## wurtzite Zn₀.₆₇Mg₀.₃₃O with 8.33% Sr on the cation sublattice, cell and ions relaxed to zero stress, one Zn₂₈Mg₁₆Sr₄O₄₈ SQS cell, single ferroelectric domain
hybrid DFT (HSE06) results
remark: the same calculation in r2SCAN+rVV10 missed its lab check
piezoelectric strain coefficient d33: 15.9 pm/V
piezoelectric strain coefficient d31: -6.9 pm/V
piezoelectric strain coefficient d15: -10.4 pm/V
effective d33,f of a film clamped by its substrate, along c: 8.41 pm/V

## RhH adsorbed on the Al/Rh-terminated RhAl(110) surface
rev-vdW-DF2 results
net atoms-in-molecules (AIM) charge of the adsorbate: -1.05 e
ΔΦ upon adsorption (1 adsorbate per 1.01 nm²): -0.19 eV
top harmonic vibrational frequency of the adsorbed species: 1224 cm^-1

## a free-standing (-111) film of 3 cation layers cut from monoclinic (P21/c) ZrO2, in-plane lattice relaxed, with areas as cut, bare
one-shot HSE06 on r2SCAN+rVV10 orbitals and geometries results
remark: not checked against measurements; the k-mesh can miss a band edge
ionisation energy I (mean of top and bottom faces): 7.68 eV
electron affinity averaged over both surfaces: 2.42 eV
theoretical energy band gap (counting any surface states): 5.26 eV

## the reaction Ir(EtCp)(cod)(g) + Al(CH3)3(g) → IrAl(s) + 18/7 cyclo[C(CCH2)CHCHCHCH](g) + 51/7 H2(g), cod: 1,5-cyclooctadiene
ωB97M-V with measured sublimation enthalpies and rev-vdW-DF2's formation energy of the solid results
remark: this method missed its lab check
ΔH_rxn(298 K): 7.04 eV

## non-crystalline InGaZnO₄ formed by cooling at 3 kelvin per picosecond, Zn atom (with a share of the trapped electrons; neighbours O at 1.94, 2.06 and 2.15 Å; nearest metal Ga at 2.44 Å; 1.74 Å from the defect) at an O vacancy (charge 0; the missing O was bonded to 1 In, 1 Ga and 2 Zn; nearest metals Zn at 1.7 Å, Ga at 1.8 Å, Zn at 2.3 Å, In at 2.4 Å and Zn at 2.9 Å)
LAK ΔSCF on r2SCAN geometries results
remark: not checked against measurements; a learned potential made the glass
Zn 2p core-level shift (CLS) from the mean Zn binding energy in the pristine film: 0.17 eV

## Si in place of one Mo atom 1.7 Å below the Si-terminated hexagonal MoSi2(10-11) surface, Si relaxes off the site
rev-vdW-DF2 results
vertical position of Si above the clean surface's outermost atoms: -0.10 Å
shift of Si from its lattice site: 1.80 Å
interatomic distance between Si and the closest other Si: 2.38 Å
nearest-neighbor Si–Mo distance: 2.60 Å
Bader effective charge of Si: 0.08 e
largest host-lattice atomic displacement u_max: 0.41 Å

## the fcc Cu(111) / B20 CoSi(001) junction, listed from the bottom up, matched at 14:4 surface cells, strained by up to 0.5%, each crystal's close-packed rows turned from the last one's by 8°
DFT (r2SCAN) results
remark: an idealized interface
vertical spacing between the top Cu plane and the bottom CoSi plane: 2.26 Å
minimum Cu-Si interatomic distance, lower Cu to upper CoSi: 2.34 Å
minimum Cu-Co interatomic distance, lower Cu to upper CoSi: 2.39 Å

## Al substituting for W in free-standing monolayer 2H-WSe₂
hybrid DFT (HSE06) results
remark: such sites, shapes and spins missed their lab check
total magnetic moment (spin only) in charge state -2: 1 μB
shortest Al–Se bond length, charge state -2: 2.48 Å
Bader charge of the Al atom in charge state -2: 2.27 e

## gaseous phosphine (PH3), P atom (bonded to 3 H), free molecule
r2SCAN+rVV10 results
P-H bond distance: 1.42 Å

## zinc-blende SiGe (F-43m), interstitial Si, an ordered alloy, charge +1, spin 1/2, about C1 symmetry, nucleus: Si with 5 Ge at 2.37 to 2.69 Å, 4.88 Å from the atom with the most spin
PBEsol on HSE06 geometries results
remark: this charge is never the stable one; sensitive to the k-mesh
net spin within the atom's Voronoi cell: 0.030 electrons

## amorphous Ga₂O₃ (a-Ga₂O₃), Ga atom (bonded to 5 O; 3.45 Å from the defect) at an O vacancy holding two H (charge +2; as one H on metal and a hydroxyl; the missing O was bonded to 3 Ga; nearest metals Ga at 1.8 Å, Ga at 1.9 Å, Ga at 2.4 Å, Ga at 3.1 Å and Ga at 3.5 Å)
LAK on r2SCAN geometries results
remark: such values missed their lab check; a learned potential made the glass; the sign means little, as η is near 1
⁷¹Ga QCC (C_Q): -16.1 MHz

## CH₃CH₂CH* → CH₃CH₂C* + H* on the Al-terminated Al₃Ti(110) surface
RPBE//rev-vdW-DF2 results
reaction barrier measured from the adsorbed reactant: 0.61 eV